DFT results

ordered Ga0.5Al0.5P0.5Sb0.5 (space group Pmm2) by PET-MAD-S 1.6 (machine-learned potential) → atomic volume 24.5 Å3/atom
ordered Mg0.5Cd0.25Zn0.25Te (space group Pmm2) by r2SCAN → atomic volume 32.8 Å3/atom